Calculated properties

At the DFT (r2SCAN) level, Cu2C3Se2 in P21/m shows a crystal density of 4.52 g/cm3, a formation energy with respect to competing phases of 82 meV atom⁻¹, an E_coh of 5.13 eV atom⁻¹ and a N(E_F) of 0.58 per eV per atom.

At the DFT (r2SCAN) level, PaV2Si2C in I4/mmm shows a crystal density of 6.95 g/cm3, a formation energy with respect to competing phases of 485 meV atom⁻¹, an E_coh of 5.64 eV atom⁻¹ and a N(E_F) of 0.56 per eV per atom.

At the DFT (r2SCAN) level, TcSi23O47F in P1 shows a crystal density of 2.74 g/cm3, a formation energy with respect to competing phases of 51 meV atom⁻¹ and an E_coh of 6.37 eV atom⁻¹.

According to r2SCAN+rVV10, Ta14W6AsS39 in Pm has a crystal density of 7.19 g/cm3, a formation energy with respect to competing phases of 30 meV atom⁻¹, an E_coh of 5.92 eV atom⁻¹ and a N(E_F) of 0.27 per eV per atom.

At the r2SCAN+rVV10 level, NaBaInS3 in Cmcm shows a crystal density of 4.37 g/cm3 and an E_coh of 3.93 eV atom⁻¹.

According to r2SCAN+rVV10, ordered MgSn0.5Ge0.5N2 in Pmn21 has a crystal density of 4.85 g/cm3, a formation energy with respect to competing phases of 18 meV atom⁻¹ and an E_coh of 4.44 eV atom⁻¹.

According to DFT (r2SCAN), Al5GeSe4 in P-3m1 has a crystal density of 3.41 g/cm3, a formation energy with respect to competing phases of 114 meV atom⁻¹, an E_coh of 3.80 eV atom⁻¹ and a N(E_F) of 0.07 per eV per atom.

According to r2SCAN+U, Sr39LaCu15CdO64 in C2 has a crystal density of 5.48 g/cm3 and a formation energy with respect to competing phases of 48 meV atom⁻¹.

At the r2SCAN+D4 level, Hf2GeTe2 in P-3c1 shows a crystal density of 8.43 g/cm3, a formation energy with respect to competing phases of 24 meV atom⁻¹ and a N(E_F) of 0.26 per eV per atom.

According to DFT (r2SCAN), Th2ZrO6 in C2/c has a crystal density of 8.77 g/cm3, a formation energy with respect to competing phases of 79 meV atom⁻¹ and an E_coh of 7.81 eV atom⁻¹.

According to DFT (r2SCAN), LaCoSi in P4/nmm has a crystal density of 6.19 g/cm3, a formation energy with respect to competing phases of -69 meV atom⁻¹, an E_coh of 5.08 eV atom⁻¹ and a N(E_F) of 0.30 per eV per atom.

At the DFT (r2SCAN) level, LaSb3O9 in P21/m shows a crystal density of 6.40 g/cm3, a formation energy with respect to competing phases of 39 meV atom⁻¹ and an E_coh of 4.83 eV atom⁻¹.

According to DFT (r2SCAN), Hf5TiN5 in C2/m has a crystal density of 12.45 g/cm3, a formation energy with respect to competing phases of 71 meV atom⁻¹, an E_coh of 7.22 eV atom⁻¹ and a N(E_F) of 0.34 per eV per atom.

Experimentally, Cs2NaYBr6 (Fm-3m) has a density of 3.9 g/cm³ (Ce-doped). According to DFT (r2SCAN), Cs2NaYBr6 in P21/c has a crystal density of 3.91 g/cm3, a formation energy with respect to competing phases of -14 meV atom⁻¹ and an E_coh of 3.56 eV atom⁻¹.

According to DFT (r2SCAN), barium oxyapatite (Ba10O(PO4)6) has a crystal density of 4.65 g/cm3, a formation energy with respect to competing phases of 21 meV atom⁻¹ and an E_coh of 5.84 eV atom⁻¹.

According to DFT (r2SCAN), Hf3SnO2(AsO4)4 in C2/m has a crystal density of 5.73 g/cm3, a formation energy with respect to competing phases of 6 meV atom⁻¹ and an E_coh of 5.50 eV atom⁻¹.

At the DFT (r2SCAN) level, GaB26As27 in I-4m2 shows a crystal density of 5.22 g/cm3, a formation energy with respect to competing phases of 43 meV atom⁻¹ and an E_coh of 4.56 eV atom⁻¹.

Experimentally, Ca2Si (Pnma) has a density of 2.12 g/cm³ (X-ray density). At the DFT (r2SCAN) level, antifluorite dicalcium silicide shows a crystal density of 1.96 g/cm3, a formation energy with respect to competing phases of -43 meV atom⁻¹ and an E_coh of 3.49 eV atom⁻¹.

Experiment gives Sb2Te3 (R-3m) a density of 6.44 g/cm³ (tetradymite) and a cohesive energy of 2.53 eV per atom (heats of formation). At the r2SCAN+rVV10 level, rhombohedral Sb2Te3 in R-3m shows a crystal density of 6.33 g/cm3 and an E_coh of 2.75 eV atom⁻¹.

At the DFT (r2SCAN) level, NiRh8 in I4/mmm shows a crystal density of 12.13 g/cm3, a formation energy with respect to competing phases of 33 meV atom⁻¹, an E_coh of 5.32 eV atom⁻¹ and a N(E_F) of 1.36 per eV per atom.

According to DFT (r2SCAN), YNi3Rh3As4 in P-6m2 has a crystal density of 9.05 g/cm3, an E_coh of 4.81 eV atom⁻¹ and a N(E_F) of 0.336 per eV per atom.

At the r2SCAN+rVV10 level, Be3SiPS2Cl3 in C222 shows a crystal density of 2.34 g/cm3, a formation energy with respect to competing phases of 59 meV atom⁻¹ and an E_coh of 4.18 eV atom⁻¹.

According to DFT (r2SCAN), HgSnSCl2 in Cmcm has a crystal density of 5.50 g/cm3, a formation energy with respect to competing phases of 24 meV atom⁻¹ and an E_coh of 2.61 eV atom⁻¹.

As measured, Te (P3121) has a cohesive energy of 196.7 kJ/mol (standard enthalpy of atomisation). As measured, Te (hexagonal-rhombohedral, P3121) has a density of 6.24 g/cm³ (293 K). According to r2SCAN+rVV10, Te in R-3m (no spin) has a crystal density of 6.65 g/cm3, an E_coh of 2.44 eV atom⁻¹ and a N(E_F) of 0.539 per eV per atom.